DFT results

cubic cobalt silicide (CoSi) in P2$_{1}$3, No. 198, (301) facet, outer planes as cut: Si/Si/Co/Co at depths of 0.0/0.1/0.4/0.6 Å; rev-vdW-DF2 (remark: not checked against measurements); surface energy per unit area 2.61 J/m^2
near-interface oxygen vacancy in a-SiO$_{2}$/a-InGaZnO$_{4}$, structural model 2, 0.5 Å into the amorphous InGaZnO4 from interface 2, total charge +2, reaction: H in the O vacancy + H on a nearby anion → the vacancy + H2; HISS (remark: one path at one site in one model; an end point may not be fully relaxed; the path dips below its end; not checked against measurements); reaction energy 0.02 eV
gas-phase reaction MgCp(OH) → MgCp + OH; ωB97M(2)//PBE0-D3(BJ) (remark: not checked against measurements); ΔH$_{diss}$(298 K) of the bond 442.9 kJ mol⁻¹
V_O in a-In-Ga-Zn-O (In:Ga:Zn = 1:4:1), N = 174 atoms, sample 4; r2SCAN + transition-state theory (remark: a learned potential made the glass; not checked against measurements); lg(D / cm² s⁻¹) at 100 °C, Fermi level at E$_{C}$, with trapping at charge 0 -13.2; lg(D / cm² s⁻¹) at 200 °C, Fermi level at E$_{C}$, with trapping at charge 0 -10.7; lg(D / cm² s⁻¹) at 300 °C, Fermi level at E$_{C}$, with trapping at charge 0 -9.1; lg(D / cm² s⁻¹) at 400 °C, Fermi level at E$_{C}$, with trapping at charge 0 -8.0
amorphous Si$_{3}$N$_{4}$ film surface with NH$_{2}$ and NH site densities of 4.3 and 4.3 nm⁻², respectively, reaction Mo(CO)6 → MoC6O6(NH2)* (in which the surface's Si-N bond parts, with what it took from the surface in brackets) at a full inhibitor layer of acetic acid (bound by AcOH + NH2* → C2H3O2* + NH3; 4.3 per nm²), 1.16 nm² surface unit cell, gas-phase pressure of 10 Pa; transition-state theory on rev-vdW-DF2//r2SCAN+rVV10 (remark: not checked against measurements; its edge-sharing tetrahedra may be unusually reactive; one patch of a glass that a learned potential made; the slab has a lower form; with estimated vibrations); base-10 logarithm of the unimolecular rate constant from the adsorbed state in s⁻¹ at 250 °C -4.1
Al-substituted rutile TiO$_{2}$ (8-f.u. supercell, 2 Al_Ti, 1 oxygen vacancy), most stable configuration found, (110)-oriented film, -1% in-plane biaxial strain, Cm symmetry, axes of the ideal rutile cell, a ≤ b; PBEsol on r2SCAN+rVV10 geometries (remark: this method missed its lab check); optical relative permittivity parallel to a 5.50; electronic dielectric constant ε$_{∞}$ along b 5.50; ε$_{∞}$ (E ∥ c) 6.42
near-interface O dangling bond back-bonded to two Hf for amorphous HfO$_{2}$ on monolayer WS$_{2}$, 1.4 Å from interface 2 on the amorphous HfO$_{2}$ side; HISS (remark: one site in one model; the same calculation in HSE06 missed its lab check); E$_{t}$ − E$_{V}$ (0/-1, ML WS$_{2}$) 0.07 eV
conversion of adsorbed Ru(CH$_{2}$CHCH$_{2}$)$_{2}$ and adsorbed oxygen into adsorbed Ru(CH$_{2}$CHCH$_{2}$)(CH$_{2}$CCH$_{2}$) and adsorbed OH on Ru(0001); optB88-vdW//rev-vdW-DF2 (remark: the same calculation in rev-vdW-DF2 missed its lab check; the barrier may be far too high, as the path may not begin at the reactant's lowest pose); barrier height from the separately adsorbed reactants 1.90 eV
hydrogenated amorphous silicon nitride (SiN:H) with 20% H (modelled as Si44N62H26), one NH3 molecule, at one cell's bottleneck, in a ring of 9 Si and 9 N atoms, centred 1.7 Å from the nearest atom of the undisturbed glass, closest contact N to H 1.66 Å; transition-state theory on r2SCAN+rVV10 (remark: not checked against measurements; the glass is a bond-switching model; for the intact gas, which may also react with the glass; uncertain by an order of magnitude or more; a real film may be far more permeable); common logarithm of that cell's permeation coefficient in mol/(m s Pa) for a dilute gas at 200 °C -27.1; common logarithm of that cell's permeation coefficient in mol/(m s Pa) for a dilute gas at 400 °C -23.7
a free-standing (111) film of 5 cation layers cut from monoclinic (P21/c) Hf0.5Zr0.5O2, Hf and Zr in alternate planes, 2×1 cell, bare; one-shot HSE06 on r2SCAN+rVV10 orbitals and geometries (remark: not checked against measurements; the k-mesh can miss a band edge); electron affinity (EA) based on the bulk conduction band edge, averaged over the top and bottom surfaces 2.56 eV
Y,Si-codoped polar orthorhombic (Pca2_1) HfO$_{2}$ with Y on 12.5% and Si on 6.25% of the cation sites and compensating vacancies on 3.12% of the O sites, fully relaxed, single Hf$_{26}$Y$_{4}$Si$_{2}$O$_{62}$ SQS; r2SCAN+rVV10 (remark: the polar phase is strongly distorted); effective coordination number of O 3.0; average bond length of O 2.065 Å
MoO2 adsorbed on Si-terminated Mo3Si(110); detailed balance with unit sticking on optB88-vdW//rev-vdW-DF2 (remark: the same calculation in rev-vdW-DF2 missed its lab check on binding energies); log10(k$_{d}$/s⁻¹) for desorption at 200 °C -41.8; log10(k$_{d}$/s⁻¹) for desorption at 300 °C -31.3; log10(k$_{d}$/s⁻¹) for desorption at 400 °C -23.9
clean W(110), NH3 adsorbed on a full inhibitor layer of (dimethylamino)trimethylsilane (bound by SiMe3(NMe2) → SiC5H14N* + ½ H2; 2.0 per nm²), 1.48 nm² surface unit cell, gas-phase pressure of 10 Pa; transition-state theory on optB88-vdW//r2SCAN+rVV10 (remark: r2SCAN+rVV10 missed its lab check on layers' densities and losses; includes a rearrangement of the surface); log10 of the equilibrium fractional coverage of the molecular (non-dissociated) precursor state at 250 °C, ignoring its reactions -8.9
dissociation of SiH(CF$_{3}$) into Si(CF$_{3}$) and H in the gas phase; ωB97M-V//ωB97X-D3(BJ) (remark: not checked against measurements); bond cleavage energy at 0 K 3.30 eV
gas-phase ion-pair formation e⁻ + BH2(NMe2) → BH(NMe2)⁺ + H⁻ + e⁻; B2GP-PLYP-D3(BJ)//ωB97X-D3(BJ) (remark: not checked against measurements); thermochemical reaction threshold ΔE(0 K) 10.26 eV
Mo(ads) on Mo(110) (C precoverage: 7.1 atoms per nm²), slab cell with a surface area of 1.12 nm²; rev-vdW-DF2 (remark: the surface itself rearranges; the layer rearranges into a lower form than its reference; the layer has a lower arrangement that the search missed; the search may have missed a lower arrangement of the layer; may include a further rebuilding of the surface); Bader charge on the adsorbate (net) 0.96 e; adsorbate-induced work function change -0.06 eV; top harmonic vibrational frequency of the adsorbed species 251 cm⁻¹
TiI4* + AlH2* ⟶ AlH2I* + TiI3* step at the Al-terminated γ-TiAl (110) slab; rev-vdW-DF2 (remark: this method puts whole depositions too far uphill; an adsorbed state has a lower form, perhaps behind a barrier; a bond is so stretched that an adsorbate may be little more than its pieces); ΔE$_{rxn}$ (species adsorbed separately) -1.84 eV
gaseous ZnMe(NMe2), name: (dimethylamido)(methyl)zinc; ωB97X-D3(BJ); center–ligand internuclear distance R(Zn–C) 1.931 Å; Zn–N interatomic distance 1.816 Å; C-Zn-N bond angle 180 °
aqueous Ge-O scission with NH$_{3}$ as the etching species (Ge(OH)$_{3}$-OSiH$_{3}$ cluster for SiGe oxide), 1 M etchant, 3 more waters treated explicitly, associative channel; PBE0-D3(BJ)/SMD//B3LYP-D4 (remark: this method missed its lab check; in ωB97M-V/SMD it lies below a neighboring minimum, so is no barrier from that side); Gibbs free energy change at 25 °C on going from the separated reactants to transition state 4 (breaking of the Ge-O bond) 52.6 kJ mol⁻¹
WF$_{6}$(ads) on bare monoclinic-phase ZrO$_{2}$($\bar{1}$11), coverage 0.75 per nm², reacted: split into WF5 (on O and Zr) and F (on Zr), 1 W-F bond opened; HSE06-D3//r2SCAN+rVV10 (remark: not checked against measurements; other products may be lower); energy of reactive adsorption from the gas phase, negative for exothermic adsorption -2.80 eV
amorphous indium zinc oxide with an atomic In:Zn ratio of 1:3, O atom (neighbours Zn at 1.97 Å (which has 4 O), Zn at 1.99 Å (4 O), Zn at 2.00 Å (4 O), Zn at 2.17 Å (5 O); 2.41 Å from the defect) at interstitial H (charge 0; as H on metal; nearest metals Zn at 1.8 Å, Zn at 1.8 Å, Zn at 2.4 Å, Zn at 3.0 Å and Zn at 3.1 Å); HSE06 on r2SCAN geometries (remark: a learned potential made the glass; the structure isn't a minimum in HSE06; this form is never the stable one in HSE06); ¹⁷O isotropic hyperfine coupling constant -25.9 MHz; principal value of A(¹⁷O) with the smallest magnitude 6.5 MHz; intermediate-magnitude principal value of the ¹⁷O hyperfine tensor 6.9 MHz; ¹⁷O hyperfine coupling A$_{zz}$ (largest-magnitude principal value) -91.1 MHz
the gas-phase dissociation GeH4 → GeH3 + H; B2GP-PLYP-D3(BJ)//ωB97X-D3(BJ) (remark: not checked against measurements); bond cleavage energy at 0 K 3.52 eV
oxidation by aqueous HOCl of the Si–Si bond in silicon modeled as a Si(OH)$_{3}$–SiH$_{3}$ cluster, microsolvated by 3 additional waters, 1 mol/L etchant, concerted oxidation; ωB97M-V/C-PCM//B3LYP-D4 (remark: this method missed its lab check); free energy of activation ΔG$_{act}$ (25 °C, max. rise from reactants or any prior minimum) 78.6 kJ mol⁻¹; log10 of the reaction rate per bond in 1/s from the Eyring equation at 25 °C with 1 M etchant -1.0
the gas-phase reaction SiH3I → SiHI + H2; transition-state theory on ωB97M-V//PBE0-D3(BJ) with Lindemann falloff (remark: this method missed its lab check on main-group rates); log₁₀ of the unimolecular rate constant k$_{uni}$ (s⁻¹) at 300 °C in 100 Pa of N$_{2}$ -9.8
vacancy-compensated Ba-doped Pca2₁ Hf$_{0.5}$Zr$_{0.5}$O$_{2}$, Ba on 3.12% of cation sites and vacancies on 1.56% of O sites, (001) film, +3% biaxial strain, Zr$_{16}$Hf$_{15}$BaO$_{63}$ SQS cell, single domain, axis 1 = long axis, axis 3 ∥ P (fluorite reference); LDA (remark: not checked against measurements); elastic constant C$_{44}$ 80 GPa; elastic constant C$_{55}$ 62 GPa; elastic constant C$_{66}$ 91 GPa
t-BaTiO$_{3}$, 180° domain wall, (110) wall plane, with a and b clamped to SrTiO3; r2SCAN (remark: the same calculation in r2SCAN+rVV10 missed its lab check); wall thickness 2ξ for a tanh profile 3.1 Å
tetragonal tungsten silicide (WSi$_{2}$) in I4/mmm, No. 139, Si-site B at a (110) planar stacking fault (SF), R = 1/4[1$\bar{1}$1]; r2SCAN (remark: not checked against measurements); segregation energy at the site closest to the fault plane (negative = bound) -0.229 eV
gas-phase reaction SiH3(StBu) → SiH3(SH) + Me2C=CH2; ωB97M-V//PBE0-D3(BJ) (remark: not checked against measurements); ΔH_298K for the reaction 73.4 kJ mol⁻¹; Gibbs free energy change of the reaction at 298 K and 1 bar 21 kJ mol⁻¹; Gibbs free energy change of the reaction at 500 K and 1 bar -15 kJ mol⁻¹; Gibbs free energy change of the reaction at 700 K and 1 bar -50 kJ mol⁻¹
interstitial H at the Σ5 (310)[001] symmetric tilt grain boundary in CsCl-type NiAl, 1.29 solute atoms per nm²; RPBE (remark: not checked against measurements); segregation energy at the most favourable site relative to the corresponding bulk NiAl site, negative if bound -0.69 eV
c-Si, substitutional erbium atom; HSE06 (remark: not checked against measurements); maximum stable charge state, q$_{max}$ 1 e; lower end of the stable charge-state range -1 e
reaction Ta(N(CH3)2)4(NH)* → Ta(HN(CH3)2)(N(CH3)2)3N* on N-terminated ε-TaN(10-11); RPBE//rev-vdW-DF2 (remark: this method puts whole depositions too far uphill); ΔE$_{rxn}$ (species adsorbed separately) -0.27 eV
Si(001)-(2×1):H surface, apart from the reacting sites, reaction PH3(g) → PH2* + H* (dissociative adsorption) at the two atoms of one dimer (bare Ge and bare Ge), in-plane supercell area 2.36 nm²; transition-state theory on rev-vdW-DF2//r2SCAN+rVV10 (remark: r2SCAN+rVV10 missed its lab check on barriers); log10 of the gas-surface reaction rate in s⁻¹ per free site at a reactant gas pressure of 1 Torr and 400 °C 2.5; log10 of the gas-surface reaction rate in s⁻¹ per free site at a reactant gas pressure of 1 Torr and 600 °C 2.5; log10 of the gas-surface reaction rate in s⁻¹ per free site at a reactant gas pressure of 1 Torr and 800 °C 2.6; log10 of the gas-surface reaction rate in s⁻¹ per free site at a reactant gas pressure of 1 Torr and 1000 °C 2.6; log10(k/s⁻¹) from the adsorbed state at 400 °C 6.9; log10(k/s⁻¹) from the adsorbed state at 600 °C 8.2